Computed values

[DFT (r2SCAN)] NaLiCdO2 (space group I212121, no. 24): net magnetic moment μ = 0.00 Bohr magnetons per atom
[DFT (r2SCAN)] PbThSe (space group P4/nmm): net magnetic moment μ = 0.00 Bohr magnetons per atom
[DFT (PBEsol)] Zr6ReBi2 (space group P-62m, no. 189): net magnetic moment μ = 0.00 Bohr magnetons per atom
[r2SCAN+rVV10] TlPt2S3 (space group P-3m1, no. 164): net magnetic moment μ = 0.00 Bohr magnetons per atom
[r2SCAN+rVV10] PrBr3 (space group P63/m, no. 176) (remark: 4f moments left out): net magnetic moment μ = 0.00 Bohr magnetons per atom
[rev-vdW-DF2] LuOI (space group P4/nmm): net magnetic moment μ = 0.00 Bohr magnetons per atom
[DFT (r2SCAN)] ThAsF (space group P4/nmm, no. 129): net magnetic moment μ = 0.00 Bohr magnetons per atom
[DFT (r2SCAN)] TbScW2C3 (space group Cm, no. 8) (remark: 4f moments left out): net magnetic moment μ = 0.00 Bohr magnetons per atom
[DFT (r2SCAN)] antifluorite Rh2P: net magnetic moment μ = 0.00 Bohr magnetons per atom
[DFT (PBEsol)] BiTaO4 (space group C2/c, no. 15): net magnetic moment μ = 0.00 Bohr magnetons per atom
[DFT (r2SCAN)] CsWO3F (space group P1, no. 1): net magnetic moment μ = 0.00 Bohr magnetons per atom
[rev-vdW-DF2] BaCd2 (space group Imma, no. 74): net magnetic moment μ = 0.00 Bohr magnetons per atom
[DFT (r2SCAN)] Pb2CdF6 (space group Immm, no. 71): net magnetic moment μ = 0.00 Bohr magnetons per atom
[DFT (r2SCAN)] SrBi2Sb2O9 (space group I4/mmm, no. 139): net magnetic moment μ = 0.00 Bohr magnetons per atom
[r2SCAN+rVV10] Hg2GeSe4 (space group Pc): net magnetic moment μ = 0.00 Bohr magnetons per atom
[DFT (r2SCAN)] CaTh2As3 (space group Immm, no. 71): net magnetic moment μ = 0.00 Bohr magnetons per atom
[DFT (r2SCAN)] AlTi3S6 (space group C2/m, no. 12): net magnetic moment μ = 0.00 Bohr magnetons per atom
[r2SCAN+rVV10] CsSrF3 (space group I4/mcm, no. 140): net magnetic moment μ = 0.00 Bohr magnetons per atom
[hybrid DFT (HSE06)] SrPb2Sb2 (space group P-3m1, no. 164): net magnetic moment μ = 0.00 Bohr magnetons per atom
[rVV10] Pb2Al2Te5 (space group P-3m1, no. 164): net magnetic moment μ = 0.00 Bohr magnetons per atom
[DFT (r2SCAN)] Li2MgGa2 (space group R-3m, no. 166): net magnetic moment μ = 0.00 Bohr magnetons per atom
[DFT (r2SCAN)] TcSb2 (space group Pnnm, no. 58): net magnetic moment μ = 0.33 Bohr magnetons per atom
[r2SCAN+rVV10] cubic perovskite LiSrH3: net magnetic moment μ = 0.00 Bohr magnetons per atom
[DFT (PBEsol)] RhHg4 (space group Im-3m, no. 229): net magnetic moment μ = 0.00 Bohr magnetons per atom
[DFT (r2SCAN)] CsLiHfF6 (space group P312, no. 149): net magnetic moment μ = 0.00 Bohr magnetons per atom
[r2SCAN+rVV10] Rb2ZrO3 (space group Cmcm): net magnetic moment μ = 0.00 Bohr magnetons per atom
[r2SCAN+U+rVV10] SrMnBr6 (space group R-3, no. 148): net magnetic moment μ = 0.38 Bohr magnetons per atom
[r2SCAN+rVV10] Li6Zn5Si2 (space group R3m): net magnetic moment μ = 0.00 Bohr magnetons per atom
[r2SCAN+rVV10] ScIrHCl (space group Cmcm, no. 63) (remark: the magnetic order is undecided): net magnetic moment μ = 0.27 Bohr magnetons per atom
[DFT (r2SCAN)] NaN3 (space group I-4m2, no. 119): net magnetic moment μ = 0.00 Bohr magnetons per atom
[hybrid DFT (HSE06)] ZnSbAsO6 (space group P312, no. 149): net magnetic moment μ = 0.00 Bohr magnetons per atom
[DFT (r2SCAN)] BiHg2Cl5 (space group Pmc21, no. 26): net magnetic moment μ = 0.00 Bohr magnetons per atom